Relaxed structures from a DFT study of Te on Sb's site at the Sb core of the 90° Shockley partial in GaSb (F-43m)

They can include metastable forms and reference structures, such as a clean host or a free molecule. Learned potentials proposed many of the starting structures, and made any amorphous part.

The defect in the dipole's cell (Ga288Sb287Te), relaxed in r2SCAN:
576
Lattice="21.2393 -21.3152 0.0118 23.7565 21.3152 -0.032 0 0 17.3492" pbc="T T T"
Sb 22.122 -18.207 0.016
Ga 24.597 -17.307 0.015
Sb 16.971 -14.642 0.009
Sb 24.488 -14.649 0.011
Ga 19.479 -13.753 0.014
Ga 26.954 -13.714 0.005
Sb 11.877 -11.112 0.018
Sb 19.44 -11.091 0.011
Sb 26.92 -11.071 0.002
Ga 21.949 -10.209 0.008
Sb 29.429 -7.556 -0.002
Sb 21.978 -7.55 0.01
Ga 16.978 -6.651 0.002
Ga 24.483 -6.66 0.007
Ga 31.92 -6.691 0.006
Ga 9.307 -6.625 0.016
Sb 9.216 -3.958 0.019
Sb 17.099 -3.988 -0.002
Sb 24.589 -4.001 0.012
Sb 31.975 -4.038 0.027
Ga 4.157 -3.105 0.019
Ga 19.648 -3.113 0.005
Ga 27.092 -3.105 0.01
Sb 19.999 -0.464 0.006
Ga 1.259 0.452 0.046
Ga 22.51 0.456 -0.006
Sb 22.849 3.103 0.002
Sb 38.352 3.053 0.002
Sb 15.517 3.234 0.001
Ga 33.063 3.859 0.025
Ga 25.373 4.007 0.004
Ga 40.843 4.014 -0.011
Ga 17.996 4.053 0.002
Sb 33.089 6.568 0.006
Sb 18.069 6.685 0.002
Sb 25.5 6.665 0.001
Ga 28.024 7.543 0.005
Ga 35.618 7.502 -0.014
Ga 20.552 7.565 -0.003
Sb 20.578 10.212 -0.003
Sb 28.065 10.208 -0.002
Ga 15.614 11.05 0.013
Ga 23.066 11.106 -0.009
Ga 30.585 11.09 0.006
Sb 15.591 13.685 0.041
Sb 23.029 13.762 -0.013
Sb 30.559 13.763 -0.007
Ga 18.063 14.578 -0.02
Ga 25.522 14.652 -0.013
Sb 25.418 17.311 -0.018
Ga 20.415 18.177 -0.016
Ga 34.482 -3.268 0.134
Sb 3.794 -0.447 0.105
Ga 8.6 0.433 0.081
Ga 14.945 0.674 0.34
Sb 34.959 -0.688 0.592
Ga 12.657 0.663 1.343
Sb 37.593 -0.649 1.904
Sb 13.227 -3.864 2.006
Sb 11.875 3.155 2.027
Sb 30.627 -11.094 2.145
Ga 13.173 -6.555 2.096
Ga 15.853 -3.048 2.146
Sb 31.05 -0.491 2.109
Ga 7.032 4.058 2.124
Ga 14.288 4.148 2.134
Ga 9.417 7.593 2.1
Sb 21.665 17.284 2.15
Ga 24.133 18.19 2.15
Sb 18.389 -18.196 2.179
Ga 20.877 -17.295 2.185
Sb 20.75 -14.642 2.179
Sb 28.188 -14.618 2.155
Ga 15.651 -13.804 2.178
Ga 23.242 -13.756 2.176
Sb 15.647 -11.114 2.171
Sb 23.198 -11.1 2.173
Ga 33.127 -10.277 2.155
Ga 10.622 -10.172 2.189
Ga 18.17 -10.214 2.182
Ga 25.687 -10.202 2.174
Sb 33.115 -7.651 2.157
Sb 25.712 -7.55 2.173
Sb 10.636 -7.472 2.179
Sb 18.206 -7.539 2.189
Ga 20.733 -6.663 2.182
Ga 28.206 -6.671 2.164
Sb 5.462 -3.97 2.196
Sb 20.853 -3.999 2.192
Sb 28.296 -4.016 2.168
Ga 38.007 -3.257 2.15
Ga 23.376 -3.097 2.18
Ga 30.789 -3.147 2.191
Ga 7.97 -3.024 2.232
Sb 16.404 -0.431 2.247
Sb 23.676 -0.444 2.184
Ga 18.896 0.442 2.207
Ga 26.205 0.47 2.155
Ga 42.548 0.472 2.155
Sb 4.596 3.101 2.174
Sb 19.147 3.097 2.173
Sb 26.619 3.108 2.168
Ga 36.93 3.846 2.156
Ga 21.642 4 2.175
Ga 29.197 3.959 2.167
Sb 29.292 6.634 2.165
Sb 36.879 6.558 2.151
Sb 21.763 6.657 2.168
Sb 14.351 6.76 2.167
Ga 31.841 7.489 2.187
Ga 16.849 7.557 2.171
Ga 24.262 7.56 2.169
Sb 16.858 10.189 2.177
Sb 24.307 10.219 2.165
Sb 31.869 10.189 2.17
Ga 19.335 11.086 2.167
Ga 26.813 11.112 2.165
Sb 19.297 13.732 2.163
Sb 26.793 13.776 2.161
Ga 21.773 14.632 2.158
Ga 29.301 14.678 2.165
Sb 23.804 20.851 2.167
Ga 35.597 -6.818 2.251
Sb 35.567 -4.192 2.327
Ga 5.093 0.458 2.258
Sb 34.278 2.988 2.256
Sb 7.681 -0.359 2.419
Ga 33.525 0.417 2.518
Sb 12.668 -0.379 3.874
Ga 12.078 -2.977 4.229
Sb 41.247 -0.466 4.244
Ga 38.673 0.44 4.184
Ga 10.673 4.108 4.227
Sb 16.967 -14.657 4.342
Sb 24.478 -14.656 4.346
Ga 19.477 -13.765 4.345
Ga 26.956 -13.767 4.339
Sb 19.443 -11.103 4.344
Sb 26.904 -11.121 4.338
Ga 29.386 -10.251 4.322
Ga 14.391 -10.166 4.33
Ga 21.951 -10.218 4.342
Sb 21.985 -7.558 4.342
Sb 29.378 -7.62 4.331
Sb 14.409 -7.471 4.304
Ga 31.879 -6.846 4.329
Ga 24.486 -6.658 4.34
Sb 31.875 -4.231 4.328
Sb 39.217 -4.066 4.346
Sb 24.602 -4.002 4.339
Ga 27.105 -3.106 4.334
Sb 27.376 -0.453 4.327
Ga 29.876 0.431 4.272
Ga 1.256 0.457 4.345
Sb 15.435 3.104 4.281
Sb 22.86 3.105 4.343
Sb 38.318 3.085 4.311
Sb 8.204 3.226 4.327
Ga 17.924 3.977 4.335
Ga 25.386 4.011 4.337
Ga 40.839 3.997 4.306
Sb 18.039 6.63 4.336
Sb 10.654 6.737 4.255
Sb 25.513 6.673 4.334
Ga 20.526 7.531 4.336
Ga 35.627 7.499 4.33
Ga 13.128 7.603 4.335
Ga 28.039 7.557 4.328
Sb 13.118 10.225 4.336
Sb 20.563 10.185 4.332
Sb 28.091 10.231 4.327
Ga 23.051 11.09 4.334
Ga 30.614 11.138 4.328
Sb 23.018 13.747 4.329
Sb 30.624 13.828 4.324
Ga 18.057 14.601 4.336
Ga 25.509 14.638 4.327
Sb 25.395 17.295 4.322
Ga 20.414 18.196 4.308
Sb 22.127 -18.205 4.354
Ga 24.603 -17.305 4.355
Sb 11.881 -11.114 4.351
Ga 16.953 -6.612 4.356
Ga 9.391 -6.505 4.357
Sb 17.04 -3.939 4.368
Sb 9.416 -3.793 4.361
Ga 4.124 -3.119 4.354
Ga 19.611 -3.09 4.358
Sb 3.766 -0.459 4.36
Sb 19.964 -0.441 4.438
Ga 15.152 0.431 4.397
Ga 22.503 0.456 4.386
Sb 30.431 3.054 4.359
Ga 33.057 3.886 4.434
Sb 33.09 6.584 4.388
Ga 15.624 11.026 4.354
Sb 15.609 13.65 4.381
Ga 34.295 -3.301 4.489
Ga 8.794 0.661 4.689
Sb 33.792 -0.707 4.968
Ga 11.074 0.651 5.698
Sb 31.178 -0.666 6.292
Sb 37.692 -0.499 6.417
Ga 42.476 0.448 6.442
Sb 11.821 3.142 6.376
Ga 9.426 7.577 6.444
Sb 18.354 -18.21 6.516
Ga 20.852 -17.313 6.52
Sb 20.734 -14.655 6.519
Sb 28.185 -14.611 6.524
Ga 15.701 -13.75 6.511
Ga 23.23 -13.77 6.517
Sb 15.673 -11.078 6.495
Sb 23.186 -11.112 6.515
Sb 30.629 -11.102 6.488
Ga 10.625 -10.174 6.521
Ga 18.192 -10.201 6.51
Ga 25.675 -10.219 6.505
Ga 33.118 -10.249 6.519
Sb 25.695 -7.569 6.509
Sb 33.109 -7.625 6.524
Sb 10.636 -7.477 6.522
Sb 18.228 -7.537 6.506
Ga 35.601 -6.811 6.55
Ga 20.751 -6.66 6.511
Ga 28.189 -6.707 6.503
Ga 13.169 -6.558 6.494
Sb 28.252 -4.062 6.506
Sb 5.436 -4.006 6.511
Sb 20.876 -4.001 6.509
Sb 13.216 -3.865 6.484
Ga 30.743 -3.264 6.48
Ga 37.959 -3.163 6.492
Ga 7.931 -3.052 6.509
Ga 23.402 -3.101 6.512
Sb 23.742 -0.452 6.527
Ga 26.251 0.475 6.514
Sb 4.595 3.115 6.514
Sb 19.122 3.089 6.513
Sb 26.615 3.118 6.509
Ga 14.304 4.011 6.467
Ga 21.632 3.987 6.507
Ga 29.169 3.997 6.5
Ga 37.037 3.977 6.518
Ga 7.043 4.069 6.523
Sb 21.758 6.648 6.506
Sb 36.949 6.648 6.496
Sb 14.327 6.661 6.488
Sb 29.282 6.663 6.505
Ga 16.821 7.512 6.503
Ga 24.261 7.546 6.503
Ga 31.819 7.543 6.524
Sb 16.851 10.149 6.514
Sb 24.304 10.206 6.501
Sb 31.86 10.224 6.506
Ga 19.327 11.064 6.499
Ga 26.812 11.089 6.499
Sb 19.299 13.712 6.494
Sb 26.782 13.753 6.493
Ga 21.767 14.643 6.492
Ga 29.288 14.648 6.489
Sb 21.659 17.302 6.486
Ga 24.132 18.205 6.488
Sb 23.796 20.866 6.474
Sb 35.568 -4.186 6.596
Ga 15.807 -3.008 6.561
Sb 7.345 -0.435 6.615
Ga 18.666 0.449 6.598
Ga 4.868 0.454 6.56
Sb 34.516 3.052 6.593
Sb 16.064 -0.347 6.746
Ga 35.244 0.472 6.813
Sb 11.071 -0.412 8.207
Sb 14.445 -7.518 8.641
Sb 39.203 -4.082 8.647
Ga 11.716 -3.007 8.555
Sb 27.544 -0.456 8.614
Sb 41.356 -0.469 8.648
Ga 30.131 0.445 8.598
Ga 38.837 0.39 8.624
Sb 30.476 3.089 8.638
Ga 10.687 4.09 8.562
Sb 10.644 6.718 8.613
Sb 22.117 -18.209 8.691
Ga 24.593 -17.31 8.69
Sb 24.484 -14.653 8.686
Sb 16.967 -14.649 8.686
Ga 19.475 -13.756 8.69
Ga 26.95 -13.719 8.68
Sb 11.883 -11.102 8.693
Sb 19.441 -11.091 8.687
Sb 26.915 -11.077 8.677
Ga 14.405 -10.198 8.669
Ga 21.95 -10.208 8.684
Ga 29.407 -10.209 8.657
Sb 29.422 -7.566 8.672
Sb 21.984 -7.547 8.686
Ga 24.491 -6.655 8.683
Ga 31.914 -6.71 8.69
Ga 9.308 -6.625 8.692
Ga 16.982 -6.648 8.679
Sb 31.959 -4.067 8.681
Sb 9.217 -3.958 8.695
Sb 17.104 -3.985 8.674
Sb 24.611 -3.994 8.685
Ga 4.155 -3.105 8.692
Ga 19.655 -3.109 8.683
Ga 27.123 -3.097 8.677
Sb 20.014 -0.461 8.687
Ga 1.242 0.449 8.707
Ga 22.533 0.453 8.68
Sb 38.339 3.04 8.673
Sb 8.267 3.11 8.662
Sb 22.855 3.102 8.679
Sb 15.515 3.235 8.677
Ga 33.078 3.919 8.706
Ga 25.381 4.005 8.678
Ga 40.831 4.002 8.666
Ga 17.994 4.055 8.679
Sb 33.098 6.608 8.675
Sb 18.067 6.687 8.679
Sb 25.503 6.663 8.677
Ga 28.029 7.535 8.682
Ga 35.632 7.516 8.666
Ga 13.128 7.567 8.654
Ga 20.55 7.568 8.672
Sb 13.118 10.197 8.665
Sb 20.576 10.215 8.673
Sb 28.068 10.202 8.675
Ga 15.619 11.02 8.677
Ga 23.064 11.11 8.666
Ga 30.585 11.091 8.682
Sb 15.6 13.646 8.694
Sb 23.027 13.765 8.662
Sb 30.56 13.763 8.669
Ga 18.055 14.59 8.653
Ga 25.521 14.654 8.661
Sb 25.415 17.312 8.655
Ga 20.405 18.186 8.655
Ga 34.46 -3.281 8.803
Sb 3.782 -0.448 8.773
Ga 8.602 0.432 8.757
Ga 14.941 0.676 9.017
Sb 34.916 -0.688 9.17
Ga 12.655 0.664 10.02
Sb 13.227 -3.864 10.681
Sb 37.524 -0.646 10.69
Sb 11.874 3.155 10.703
Sb 28.186 -14.618 10.832
Sb 15.65 -11.113 10.847
Sb 23.201 -11.098 10.849
Sb 30.622 -11.093 10.824
Ga 33.115 -10.263 10.845
Sb 25.719 -7.546 10.85
Ga 28.215 -6.664 10.841
Ga 13.174 -6.554 10.771
Sb 28.315 -4.008 10.844
Ga 37.983 -3.253 10.832
Ga 15.854 -3.048 10.82
Sb 23.746 -0.445 10.849
Ga 26.309 0.456 10.807
Ga 42.533 0.463 10.815
Sb 4.595 3.102 10.848
Sb 19.147 3.101 10.849
Sb 26.64 3.104 10.837
Ga 36.931 3.84 10.834
Ga 29.217 3.944 10.847
Ga 21.642 4.002 10.846
Ga 7.031 4.058 10.8
Ga 14.286 4.149 10.81
Sb 29.303 6.625 10.843
Sb 36.884 6.554 10.829
Sb 21.763 6.658 10.842
Sb 14.35 6.76 10.845
Ga 9.414 7.594 10.778
Ga 16.848 7.56 10.849
Ga 24.263 7.56 10.842
Sb 24.307 10.22 10.839
Sb 31.87 10.192 10.847
Ga 19.331 11.092 10.84
Ga 26.813 11.111 10.838
Sb 19.291 13.739 10.835
Sb 26.792 13.776 10.834
Ga 21.768 14.637 10.831
Ga 29.3 14.678 10.84
Sb 21.657 17.288 10.82
Ga 24.127 18.191 10.82
Sb 23.793 20.852 10.829
Sb 18.382 -18.201 10.856
Ga 20.87 -17.297 10.86
Sb 20.749 -14.643 10.855
Ga 15.652 -13.804 10.856
Ga 23.241 -13.755 10.851
Ga 10.625 -10.172 10.867
Ga 18.173 -10.211 10.857
Ga 25.69 -10.198 10.85
Sb 33.102 -7.636 10.856
Sb 10.636 -7.472 10.855
Sb 18.212 -7.536 10.864
Ga 35.605 -6.871 10.889
Ga 20.74 -6.659 10.857
Sb 5.46 -3.97 10.87
Sb 20.867 -3.994 10.865
Ga 23.396 -3.094 10.852
Ga 30.815 -3.146 10.856
Ga 7.968 -3.024 10.906
Sb 31.113 -0.495 10.857
Sb 16.404 -0.43 10.919
Ga 18.894 0.445 10.879
Ga 5.088 0.457 10.927
Sb 34.279 3.007 10.904
Ga 31.847 7.494 10.868
Sb 16.856 10.191 10.856
Sb 35.579 -4.27 10.952
Sb 7.677 -0.359 11.092
Ga 33.566 0.431 11.115
Sb 12.667 -0.38 12.549
Ga 12.076 -2.978 12.903
Sb 41.305 -0.46 12.949
Ga 38.736 0.409 12.879
Ga 10.673 4.11 12.902
Sb 10.655 6.74 12.93
Sb 22.127 -18.202 13.027
Ga 24.604 -17.3 13.028
Sb 16.967 -14.662 13.018
Sb 24.484 -14.648 13.021
Ga 19.475 -13.765 13.021
Ga 26.963 -13.751 13.015
Sb 11.882 -11.118 13.028
Sb 19.445 -11.102 13.019
Sb 26.918 -11.101 13.014
Ga 14.391 -10.167 13.004
Ga 21.953 -10.216 13.018
Ga 29.401 -10.216 12.999
Sb 21.991 -7.555 13.018
Sb 29.412 -7.575 13.011
Sb 14.41 -7.471 12.979
Ga 24.494 -6.654 13.016
Ga 31.901 -6.728 13.024
Ga 16.954 -6.612 13.029
Ga 9.39 -6.506 13.032
Sb 31.942 -4.089 13.032
Sb 39.216 -4.056 13.023
Sb 24.614 -3.998 13.016
Sb 17.042 -3.938 13.04
Sb 9.414 -3.794 13.035
Ga 4.121 -3.119 13.026
Ga 19.615 -3.089 13.026
Ga 27.122 -3.106 13.012
Sb 34.921 -0.685 13.035
Sb 3.764 -0.458 13.029
Sb 27.425 -0.457 13.024
Ga 29.936 0.43 13.039
Ga 1.255 0.459 13.007
Ga 22.521 0.454 13.035
Sb 15.435 3.102 12.954
Sb 22.864 3.104 13.01
Sb 38.311 3.057 12.991
Sb 8.204 3.228 13.002
Ga 17.922 3.982 13.01
Ga 25.391 4.005 13.003
Ga 40.822 3.99 12.983
Sb 18.037 6.636 13.015
Sb 25.515 6.669 13.003
Ga 20.526 7.534 13.008
Ga 35.631 7.493 13.008
Ga 13.128 7.607 13.012
Ga 28.042 7.554 13.001
Sb 13.12 10.231 13.013
Sb 20.562 10.187 13.004
Sb 28.091 10.229 13
Ga 15.625 11.039 13.034
Ga 23.05 11.092 13.007
Ga 30.615 11.136 13.007
Sb 23.015 13.749 13.001
Sb 30.624 13.827 13.001
Ga 18.056 14.613 13.01
Ga 25.506 14.639 12.999
Sb 25.391 17.297 12.993
Ga 20.419 18.202 12.985
Ga 34.409 -3.24 13.09
Sb 19.975 -0.441 13.099
Ga 15.15 0.43 13.069
Sb 30.45 3.058 13.057
Ga 33.076 3.876 13.108
Sb 33.095 6.577 13.064
Sb 15.607 13.663 13.056
Ga 8.791 0.661 13.362
Ga 11.072 0.651 14.371
Sb 11.821 3.141 15.05
Sb 37.737 -0.479 15.141
Ga 42.537 0.455 15.121
Ga 14.305 4.008 15.139
Ga 9.429 7.585 15.118
Sb 18.36 -18.209 15.189
Ga 20.855 -17.308 15.194
Sb 20.741 -14.649 15.193
Sb 28.188 -14.606 15.198
Ga 15.691 -13.761 15.183
Ga 23.236 -13.762 15.192
Sb 15.668 -11.085 15.169
Sb 23.195 -11.103 15.189
Sb 30.635 -11.091 15.161
Ga 10.624 -10.178 15.195
Ga 18.188 -10.205 15.184
Ga 25.685 -10.204 15.18
Ga 33.12 -10.229 15.189
Sb 25.711 -7.551 15.187
Sb 33.12 -7.599 15.194
Sb 10.635 -7.48 15.197
Sb 18.225 -7.54 15.18
Ga 35.611 -6.776 15.231
Ga 20.748 -6.662 15.183
Ga 28.208 -6.676 15.182
Ga 13.168 -6.56 15.168
Sb 5.434 -4.005 15.184
Sb 20.871 -4.003 15.18
Sb 28.276 -4.024 15.195
Sb 13.215 -3.866 15.157
Ga 30.764 -3.171 15.197
Ga 7.93 -3.052 15.183
Ga 23.396 -3.102 15.182
Ga 37.986 -3.139 15.18
Ga 15.807 -3.009 15.232
Sb 23.724 -0.452 15.191
Te 31.266 -0.542 15.171
Ga 4.864 0.456 15.233
Ga 26.223 0.48 15.174
Sb 4.596 3.118 15.187
Sb 19.123 3.089 15.183
Sb 26.609 3.12 15.183
Ga 37.017 3.943 15.189
Ga 21.633 3.986 15.175
Ga 29.162 4.003 15.183
Ga 7.043 4.073 15.197
Sb 21.758 6.648 15.177
Sb 36.941 6.624 15.176
Sb 14.33 6.658 15.159
Sb 29.28 6.666 15.181
Ga 16.819 7.524 15.182
Ga 24.262 7.544 15.173
Ga 31.823 7.529 15.202
Sb 16.847 10.165 15.198
Sb 24.304 10.205 15.172
Sb 31.862 10.213 15.183
Ga 19.328 11.063 15.173
Ga 26.811 11.091 15.17
Sb 19.3 13.709 15.164
Sb 26.78 13.755 15.165
Ga 21.768 14.641 15.168
Ga 29.286 14.649 15.163
Sb 21.662 17.297 15.159
Ga 24.135 18.203 15.164
Sb 23.836 20.868 15.158
Sb 35.585 -4.151 15.259
Sb 7.342 -0.434 15.289
Ga 18.667 0.448 15.261
Sb 34.498 2.992 15.262
Sb 16.066 -0.349 15.415
Ga 35.163 0.374 15.433
Sb 11.07 -0.412 16.881
Ga 11.716 -3.007 17.229
Ga 10.688 4.091 17.235
Ga 14.399 -10.205 17.342
Ga 29.412 -10.202 17.33
Sb 14.441 -7.524 17.315
Sb 39.217 -4.099 17.321
Sb 27.399 -0.457 17.332
Sb 41.426 -0.471 17.325
Ga 29.916 0.428 17.266
Ga 38.95 0.435 17.264
Sb 8.268 3.112 17.336
Sb 30.435 3.056 17.32
Sb 10.647 6.719 17.284
Ga 13.132 7.565 17.322
Sb 13.125 10.195 17.326
